Within HSE06, TiFe₄Ir (#216) (remark: doubtful) is found to have a net magnetic moment of 1.85 μB per atom.
W₅Al₂C₃ (#166) ((11-20) biaxial strain, ε = -3%) was studied in r2SCAN, where its lattice constant c equals 46.96 Å, its density equals 13.52 g/cm³, its mean distance to the nearest neighbour equals 2.207 Å, its shortest distance from C to its first shell of neighbours equals 2.064 Å, its longest distance from C to its first shell of neighbours equals 2.187 Å and its strain normal to the (11-20) plane equals 3.122 %.
Within PBEsol, HfSc₂Zn₃ (#123) is found to have a lowest optical phonon at the zone centre (negative if imaginary) of 87.50 cm⁻¹.
ordered SrZr₀.₅Ti₀.₅O₃ (#123) (in the Ba₂ZrTiO₆ lattice) was studied in r2SCAN, where its computed smallest direct gap equals 2.501 eV.
Within PET-OMat-S (machine-learned potential), CaCu₃InS₄ (#40) is found to have a formation energy of -0.67 eV per atom.
Within PBEsol, ordered Mg₁.₅Hg₀.₅Au (#123) (in the Mg₃IrAu₂ lattice) is found to have a computed band gap of 0.00 eV.
Cs₂Sn₂O₅ (#12) was studied in HSE06, where its computed band gap equals 3.06 eV.
ordered Ga₀.₂Al₀.₈N (#87) was studied in PET-MAD-S 1.6 (machine-learned potential), where its lowest optical phonon at the zone centre (negative if imaginary) equals 231.5 cm⁻¹.